{"compound": "bare Ir(111)", "system": "surface Ir atom (bonded to H and 9 Ir, and to B of the adsorbate; 0.1 Å above the adsorbate-free surface's top heavy atom; one of 2 alike) beside reacted B2H6 (split into B2H3 (on Ir) and 3 × H (on Ir)), coverage 0.98 per nm²", "method": "r2SCAN+rVV10", "remark": "other products may be lower", "bond length Ir-H [Å]": 1.71, "shortest bond length Ir-Ir [Å]": 2.70, "longest bond length Ir-Ir [Å]": 2.79, "bond length Ir-B (to the adsorbate) [Å]": 2.12}